Task: estimate the r2SCAN result for Zr12InAl3 (P4/mmm).
Answer: ρ(300 K) 45.0 uOhm cm

Task: estimate the r2SCAN result for hexagonal Nb₃Te₄ (P6₃/m).
Answer: ρ(300 K) 460.0 uOhm cm

Task: estimate the r2SCAN result for SrGe2 (P-3m1).
Answer: ρ(300 K) 56.0 uOhm cm

Q: What does r2SCAN give for tetragonal LaNiSi (I4₁md)?
A: The ρ(300 K) is 110.0 uOhm cm.

Q: What does r2SCAN give for hexagonal ordered Ba₀.₅Sr₀.₅GaGe (P6₃/mmc)?
A: The ρ(300 K) is 130.0 uOhm cm.

Q: What does r2SCAN give for hexagonal La₃Pt₂CuIn₃ (P6̄2m)?
A: The ρ(300 K) is 42.0 uOhm cm.

Task: estimate the r2SCAN result for Y2Ga2Te (R-3m).
Answer: ρ(300 K) 28.0 uOhm cm

Q: What does r2SCAN give for tetragonal Al₈Si (I4/mmm)?
A: The ρ(300 K) is 4.4 uOhm cm.

Task: estimate the PBEsol + SOC result for hexagonal ordered ZrSb₀.₅P₀.₅ (P6₃/mmc).
Answer: ρ(300 K) 30.0 uOhm cm

Task: estimate the r2SCAN result for TaIrGa (P-62m).
Answer: ρ(300 K) 66.0 uOhm cm

Task: estimate the r2SCAN result for Er4Rh7Sb6 (Im-3m).
Answer: ρ(300 K) 82.0 uOhm cm

Q: What does PBEsol + SOC give for hexagonal Ti₄AuInN₂ (P6̄m2)?
A: The ρ(300 K) is 42.0 uOhm cm.